{"formula": "one Mo atom coadsorbed with 0.25 monolayer of S on Cu(100)", "xc": "r2SCAN+rVV10", "remark": "not checked against measurements; the adatom is metastable, as it's lower once it enters or rearranges the surface; functionals disagree on its spin; the added element's arrangement is assumed", "hopping diffusion barrier in the easiest direction [eV]": 0.804}
{"formula": "single Si atom adsorbed on monolayer 1T-HfS2", "xc": "HSE06//r2SCAN+rVV10", "remark": "the same calculation in r2SCAN+rVV10 missed its lab check on barriers; the program warned about an electronic state; may depend on the cell and k-mesh", "hopping diffusion barrier in the easiest direction [eV]": 0.529}
{"formula": "Pt/Pt(1 ML)/Ir(111) with the overlayer pseudomorphic, single adatom", "xc": "r2SCAN+rVV10", "remark": "not checked against measurements; the added element's arrangement is assumed", "hopping diffusion barrier in the easiest direction [eV]": 0.269}
{"formula": "a single Mo adatom on Co(0001) with Ru in a quarter of its top layer", "xc": "RPBE", "remark": "not checked against measurements; the added element's arrangement is assumed", "hopping diffusion barrier in the easiest direction [eV]": 0.344}
{"formula": "a single W adatom on bare GaN(10-10)", "xc": "GGA-PBEsol", "remark": "the same calculation in r2SCAN+rVV10 missed its lab check on barriers; the adatom is metastable, as it's lower once it enters or rearranges the surface; it may sink or react before it hops; assumes that the spin changes freely along the path; functionals disagree on its spin", "hopping diffusion barrier in the easiest direction [eV]": 1.531, "hopping diffusion barrier in the second easiest direction [eV]": 3.691}
{"formula": "single Ta adatom on clean Si(100)-p(2×2) with buckled dimers", "xc": "HSE06//r2SCAN+rVV10", "remark": "the same calculation in r2SCAN+rVV10 missed its lab check on barriers", "hopping diffusion barrier in the easiest direction [eV]": 2.078}
{"formula": "individual iridium atom adsorbed on the (111) surface of rhodium under an equibiaxial compressive strain of 1.5%", "xc": "r2SCAN+rVV10", "remark": "not checked against measurements; functionals disagree on its spin; the slab's magnetism may be an artefact", "hopping diffusion barrier in the easiest direction [eV]": 0.168}
{"formula": "a single W adatom on two layers of pseudomorphic Mo on W(110)", "xc": "RPBE", "remark": "not checked against measurements; the added element's arrangement is assumed", "hopping diffusion barrier in the easiest direction [eV]": 0.710}
{"formula": "W monomer on Mo(110) with a quarter of the first-layer atoms replaced by Si", "xc": "GGA-PBEsol", "remark": "not checked against measurements; the added element's arrangement is assumed", "hopping diffusion barrier in the easiest direction [eV]": 1.047, "barrier for exchange with a surface atom [eV]": 0.740}
{"formula": "a single H adatom on Ti(0001)", "xc": "r2SCAN+rVV10", "remark": "this method missed its lab check on barriers", "hopping diffusion barrier in the easiest direction [eV]": 0.286}
{"formula": "a single N adatom on graphene", "xc": "rev-vdW-DF2", "remark": "the same calculation in r2SCAN+rVV10 missed its lab check on barriers", "hopping diffusion barrier in the easiest direction [eV]": 0.865}
{"formula": "Mo monomer on Ta(110) with a quarter of the first-layer atoms replaced by Ti", "xc": "r2SCAN+rVV10", "remark": "not checked against measurements; the slab's magnetism may be an artefact; the added element's arrangement is assumed", "hopping diffusion barrier in the easiest direction [eV]": 0.695}
{"formula": "Mo monomer on Ru(0001) with a quarter of the first-layer atoms replaced by Pd", "xc": "r2SCAN+rVV10", "remark": "not checked against measurements; the added element's arrangement is assumed", "hopping diffusion barrier in the easiest direction [eV]": 1.589}
{"formula": "isolated Au adatom on clean β-Si3N4(0001)", "xc": "GGA-PBEsol", "remark": "the same calculation in r2SCAN+rVV10 missed its lab check on barriers; the surface is metastable, as it has a lower form", "hopping diffusion barrier in the easiest direction [eV]": 1.777}
{"formula": "single C atom adsorbed on the bare (001) surface of W2N in the tetragonal β-Mo2N structure", "xc": "rev-vdW-DF2", "remark": "the same calculation in r2SCAN+rVV10 missed its lab check on barriers; the adatom is metastable, as it's lower once it enters or rearranges the surface; the surface is metastable, as it has a lower form", "hopping diffusion barrier in the easiest direction [eV]": 1.467}
{"formula": "N_1 on clean TiN(100)", "xc": "r2SCAN+rVV10", "remark": "this method missed its lab check on barriers; the program warned about an electronic state", "hopping diffusion barrier in the easiest direction [eV]": 0.664}
{"formula": "a single H adatom on bare θ-TaN(0001), ending in Ta", "xc": "rev-vdW-DF2", "remark": "the same calculation in r2SCAN+rVV10 missed its lab check on barriers", "hopping diffusion barrier in the easiest direction [eV]": 0.350}
{"formula": "single H adatom on the Ag(111) surface", "xc": "RPBE", "remark": "the same calculation in r2SCAN+rVV10 missed its lab check on barriers", "hopping diffusion barrier in the easiest direction [eV]": 0.098}
{"formula": "a single Ru adatom on Au(111)", "xc": "r2SCAN+rVV10", "remark": "this method missed its lab check on barriers", "hopping diffusion barrier in the easiest direction [eV]": 0.086}
{"formula": "a single Cu adatom on monolayer MoS2 under 1.5% of biaxial tension", "xc": "HSE06//r2SCAN+rVV10", "remark": "the same calculation in r2SCAN+rVV10 missed its lab check on barriers", "hopping diffusion barrier in the easiest direction [eV]": 0.323}
{"formula": "a single Cu adatom on bare MgO(100)", "xc": "GGA-PBEsol", "remark": "the same calculation in r2SCAN+rVV10 missed its lab check on barriers", "hopping diffusion barrier in the easiest direction [eV]": 0.528}